Simulation summary

Ag1 Au4 Mg2 (I4/mmm)
functional: PBEsol
DOS near E_F (about ±0.2 eV): 0.317 states/eV per atom
Voigt–Reuss–Hill shear modulus: 33.93 GPa
VRH Young's modulus: 92.24 GPa
C11: 164.6 GPa
C12: 87.63 GPa
C13: 88.35 GPa

Ge1 La1 O1 Pd1 (P4/nmm)
functional: HSE12s+SOC
DOS near E_F (about ±0.2 eV): 0.210 states/eV per atom

Hf1 Mg1 Pt1 Zn1 (F-43m), (001) in-plane biaxial strain of +0.75%
functional: HSE06
DOS near E_F (about ±0.2 eV): 0.362 states/eV per atom
Fermi-surface average of v_F: 5.054 10⁵ m/s
strain energy E_s: 0.740 meV/atom
average in-plane stress (tensile positive): 0.909 GPa

Mg1 Sr5 (P4/mmm), in the Ca5Mg lattice
functional: PBEsol
DOS near E_F (about ±0.2 eV): 1.169 states/eV per atom
direction-averaged Drude plasma frequency: 2.072 eV
in-plane Drude plasma frequency: 2.341 eV
c-axis unscreened plasma energy: 1.386 eV
orientationally averaged ρλ figure of merit: 34.12 10⁻¹⁶ Ω m²
product of resistivity and electron mean free path in the ab plane: 28.52 10⁻¹⁶ Ω m²

Co3 Pt1 Si4 (R3)
functional: LDA
DOS near E_F (about ±0.2 eV): 0.436 states/eV per atom

Al4 Bi1 Sb3 (I4mm)
functional: v2-sregTM
DOS near E_F (about ±0.2 eV): 0.191 states/eV per atom

Al1 Cd3 Zn2 (Cmmm)
functional: SG4
DOS near E_F (about ±0.2 eV): 0.298 states/eV per atom

bcc elemental potassium, +2% equibiaxial strain in (001), other strain components zero
functional: r2SCAN
DOS near E_F (about ±0.2 eV): 0.721 states/eV per atom
Fermi-surface average of v_F: 8.849 10⁵ m/s
direction-averaged Drude plasma frequency: 4.175 eV
in-plane Drude plasma frequency: 4.178 eV
c-axis unscreened plasma energy: 4.169 eV
orientationally averaged ρλ figure of merit: 23.55 10⁻¹⁶ Ω m²
lab value: unstrained K (Im-3m): plasma energy 3.84 eV (300 K, extrapolated from infrared, Drude fit from infrared), plasma energy 3.9 eV; unstrained K (bcc, Im-3m): plasma energy 3.72 eV (optical)

C1 Ge1 W2 (P63/mmc)
functional: LDA
DOS near E_F (about ±0.2 eV): 0.497 states/eV per atom

Cu1 Ir1 Sr1 Zn1 (R3m)
functional: r2SCAN
DOS near E_F (about ±0.2 eV): 0.424 states/eV per atom
Fermi-surface average of v_F: 5.076 10⁵ m/s

B2 Fe2 In1 (Cmmm), in the Fe2AlB2 lattice
functional: rMS-RPBEl
DOS near E_F (about ±0.2 eV): 0.293 states/eV per atom
spin polarisation near the Fermi level: -1.83 %
maximum spin magnetic moment on a single atom: 1.407 μB

MgNi2Al (P4/mmm), +2.25% uniaxial strain along [110], other dimensions held
functional: HSE12s
DOS near E_F (about ±0.2 eV): 0.393 states/eV per atom
Fermi-surface average of v_F: 6.769 10⁵ m/s
strain energy E_s: 4.198 meV/atom
stress along the uniaxial loading direction (positive for tension): 4.570 GPa

La1 Ni2 P2 (I4/mmm)
functional: PBEsol
DOS near E_F (about ±0.2 eV): 0.369 states/eV per atom
direction-averaged Drude plasma frequency: 4.037 eV
in-plane Drude plasma frequency: 3.853 eV
c-axis unscreened plasma energy: 4.384 eV
orientationally averaged ρλ figure of merit: 15.05 10⁻¹⁶ Ω m²
product of resistivity and electron mean free path in the ab plane: 16.65 10⁻¹⁶ Ω m²

Pt2 Se4 Te2 Ti1 (P-3m1), -1% strain applied along the [11-20] axis
functional: PBEsol
DOS near E_F (about ±0.2 eV): 0.429 states/eV per atom
maximum spin magnetic moment on a single atom: 0.000 μB

Au2 Ge2 Sc1 Y1 (P3m1)
functional: HSE06
remark: doubtful: the average over energy may be far from the value at the Fermi level itself, and can even change the other way
DOS near E_F (about ±0.2 eV): 0.213 states/eV per atom

Si1 Sr1 Zn1 (P63/mmc)
functional: r²SCAN-L
DOS near E_F (about ±0.2 eV): 0.184 states/eV per atom

As1 La1 Ni1 (P63/mmc)
functional: WC
DOS near E_F (about ±0.2 eV): 0.426 states/eV per atom

MgCdPd3Si (R3m), -0.8% uniaxial strain along [1-100]
functional: LDA
DOS near E_F (about ±0.2 eV): 0.215 states/eV per atom

Cd2 La1 Zn3 (P6/mmm), in the Mg2LaZn3 lattice
functional: MS2
DOS near E_F (about ±0.2 eV): 0.404 states/eV per atom

Ga2 N1 Sc6 (Fm-3m), (001) in-plane biaxial strain of -0.5%
functional: PBEsol
DOS near E_F (about ±0.2 eV): 0.811 states/eV per atom
strain energy E_s: 0.449 meV/atom
average in-plane stress (tensile positive): -0.835 GPa

Y2NBi (P4/nmm)
functional: HSE06
DOS near E_F (about ±0.2 eV): 0.048 states/eV per atom

Ru2 Y2 Zn1 (Immm), applied [010]–[100] shear of +3.6%
functional: HSEsol
DOS near E_F (about ±0.2 eV): 0.440 states/eV per atom
strain energy E_s: 3.609 meV/atom
shearing stress (τ): 1.652 GPa

Mo1 N2 Zn1 (P63mc)
functional: LDA
DOS near E_F (about ±0.2 eV): 0.034 states/eV per atom

As1 Ga2 N1 (P3m1), (0001) in-plane biaxial strain of -0.5%
functional: LDA
DOS near E_F (about ±0.2 eV): 0.136 states/eV per atom
strain energy E_s: 0.581 meV/atom
average in-plane stress (tensile positive): -1.080 GPa